Calculated properties

indium aluminum arsenide In2Al3As5 (I-4m2), strained +0.75% in shear between [100] and [001]; DFT-PBE; calculated band-gap energy 1.1 eV
Ta2O5 (Cmmm), -1% biaxial strain in the (001) plane; HSE06@PBE; calculated band-gap energy 4.0 eV; vs lab value: unstrained Ta2O5 (phase not stated): band gap 4.2 eV (300 K)